Simulation summary

The (110) surface plane of Ir2Rh in P4/mmm (7.6 Å thick film) was studied in HSE06, where its computed band gap equals 0.00 eV.